First-principles data

r2SCAN run on intermetallic TaRu3 (space group P-6m2) finished: Tc assuming an effective Coulomb repulsion μ* of 0.10 = 10 K, Tc assuming an effective Coulomb repulsion μ* of 0.16 = 6.8 K
HSE06 with spin–orbit coupling run on TaNiAs (space group Pnma) finished: carrier concentration n = p in the undoped material at 300 K = 6.5e+19 cm^-3, carrier concentration n = p in the undoped material at 600 K = 1.3e+20 cm^-3, carrier concentration n = p in the undoped material at 900 K = 2.4e+20 cm^-3
r2SCAN+rVV10 run on CuYBaTe2Se (space group Cmcm), at 300 K finished: phonon frequency below which 50% of the heat is carried = 38 1/cm, phonon frequency below which 90% of the heat is carried = 103 1/cm
r2SCAN run on calcite-type GaBO3 (space group R-3c), at 600 K finished: lattice contribution to the thermal conductivity along a within one grain of size 100 nm = 6.7 W m⁻¹ K⁻¹, intragranular κ_lat along the b axis (grain size 100 nm) = 6.7 W m⁻¹ K⁻¹, intragranular κ_lat along the c axis (grain size 100 nm) = 6.0 W m⁻¹ K⁻¹
r2SCAN+rVV10 run on Mg2P2Se6 (space group C2/m) finished: average phonon frequency of the Mg atoms = 216 1/cm, average phonon frequency of the P atoms = 386 1/cm, average phonon frequency of the Se atoms = 141 1/cm
r2SCAN run on Tb2O2S (space group P-3m1) finished: per-axis rms displacement of Tb atoms from equilibrium at 0 K = 0.030 Å, per-axis rms displacement of O atoms from equilibrium at 0 K = 0.053 Å, per-axis rms displacement of S atoms from equilibrium at 0 K = 0.048 Å
HSE06 with spin–orbit coupling run on Mg2CaSbAs (space group P3m1), p-type carriers finished: 600 K Seebeck coefficient when doped to 1e+18 carriers per cubic centimeter = 524 μV/K, 600 K Seebeck coefficient when doped to 1e+19 carriers per cubic centimeter = 330 μV/K, 600 K Seebeck coefficient when doped to 1e+20 carriers per cubic centimeter = 160 μV/K, 600 K Seebeck coefficient when doped to 1e+21 carriers per cubic centimeter = 51 μV/K
r2SCAN+rVV10 run on potassium praseodymium sulfide (KPrS2) (space group R-3m), at 300 K finished: phonon frequency below which 50% of the heat is carried = 66 1/cm, phonon frequency below which 90% of the heat is carried = 123 1/cm